Computed values

## fourth transition state (TS4) of H3PO4 attack on the Si-O bond of the SiO2 model cluster SiF3-OSiH3 in water, 6 further explicit waters, etchant at 1 mol/L, associative path; at this point: Si-O breaks
ωB97M-V/SMD//B3LYP-D4 results
Wiberg bond order (WBO) of the silicon–oxygen bond to the leaving group: 0.07
IAO-derived charge of the silicon center: 1.99 e
intrinsic atomic orbital (IAO) charge of the departing oxygen: -0.88 e

## TS1 for H3O⁺ acid hydrolysis of the Si-O bond in Si(OH)2F-OSi(OH)3, a SiO2 cluster model, in water, 6 further explicit waters, etchant at 1 mol/L, associative path; at this point: Si-O forms and H transfer
ωB97M-V/SMD//B3LYP-D4 results
Wiberg bond order (WBO) of the silicon–oxygen bond to the leaving group: 0.66
IAO-derived charge of the silicon center: 1.93 e
intrinsic atomic orbital (IAO) charge of the departing oxygen: -1.02 e
Wiberg index for the partially formed Si-O bond: 0.39

## fifth intermediate in the aqueous cleavage of the Si-O bond of SiF3-OAl(OH)3⁻ (a cluster model of a silicate of Al) by water, 3 further explicit waters, in pure water, associative path; at this point: adduct
ωB97M-V/SMD//B3LYP-D4 results
Wiberg bond order (WBO) of the silicon–oxygen bond to the leaving group: 0.38
IAO-derived charge of the silicon center: 1.95 e
intrinsic atomic orbital (IAO) charge of the departing oxygen: -0.86 e

## first transition state in the aqueous cleavage of the Si-O bond of Si(OH)3-OPO(OH)2 (a cluster model of phosphosilicate glass) by two HF, 3 further explicit waters, etchant at 1 mol/L, its parts already together, associative path; at this point: Si-F forms and H transfer
ωB97M-V/SMD//B3LYP-D4 results
Wiberg bond order (WBO) of the silicon–oxygen bond to the leaving group: 0.62
IAO-derived charge of the silicon center: 1.93 e
intrinsic atomic orbital (IAO) charge of the departing oxygen: -0.97 e
Wiberg index for the partially formed Si-F bond: 0.23

## the first intermediate in the aqueous cleavage of the Si-O bond of Si(OSiH3)(OH)F-OSiH3 (a cluster model of SiO2) by HF with HCl, 3 further explicit waters, etchant at 1 mol/L, its parts already together, associative path; at this point: adduct
ωB97M-V/SMD//B3LYP-D4 results
Wiberg bond order (WBO) of the silicon–oxygen bond to the leaving group: 0.70
IAO-derived charge of the silicon center: 1.95 e
intrinsic atomic orbital (IAO) charge of the departing oxygen: -1.02 e

## Si(OSiH3)F2-OSiH3 SiO2 cluster at the third intermediate of aqueous F⁻ cleavage of its Si-O bond, 4 further explicit waters, etchant at 1 mol/L, associative path; at this point: adduct
ωB97M-V/SMD//B3LYP-D4 results
Wiberg bond order (WBO) of the silicon–oxygen bond to the leaving group: 0.35
IAO-derived charge of the silicon center: 1.93 e
intrinsic atomic orbital (IAO) charge of the departing oxygen: -0.84 e